Calculated properties

CsLiPdF₆ (cesium lithium palladium fluoride) (P312); r2SCAN (remark: without LO-TO splitting); highest zone-center phonon frequency: 606 cm-1